LDA gives perovskite BaTiO<sub>3</sub>:In,Ta (1 In_Ti + 1 Ta_Ti per 8 f.u.) (minimum-energy configuration among those sampled, fully optimized, Cm symmetry, a ≤ b ≤ c in pseudocubic notation) (remark: not checked against measurements) a lattice constant a of 3.977 Å, a lattice constant b of 3.977 Å, a lattice constant c of 4.027 Å, a volume per formula unit of 63.70 Å³, a mean bond angle at the anions that join octahedra of 174.3 degrees and a largest deviation of a cell angle from 90° of 0.1 degrees.
r2SCAN predicts that sphalerite-structure AlN:(In,La) with 12.5 at.% In and 12.5 at.% La relative to all cations (no applied stress, one SQS realization with cell contents Al<sub>36</sub>In<sub>6</sub>La<sub>6</sub>N<sub>48</sub>) (remark: not checked against measurements) has a lattice constant a of 4.593 Å.